| compound | space group | system | theory | remark | principal ¹³⁹La hyperfine value (smallest in size) [MHz] | principal ¹³⁹La hyperfine value (middle in size) [MHz] | principal ¹³⁹La hyperfine value (largest in size) [MHz] |
|---|---|---|---|---|---|---|---|
| hexagonal La2O3 | P-3m1, no. 164 | missing O atom paired with the H interstitial, charge -3, spin 1, on the O site with 4 La at a mean 2.39 Å, about C3v symmetry, nucleus: La with 6 O at 2.41 to 2.87 Å, 3.71 Å from the atom with the most spin | HSE | hardly checked against measurements for such a metal; not fully relaxed; the orbital term is left out, and may be large; the isotropic part lacks core polarization | -84.5 | -90.1 | -90.1 |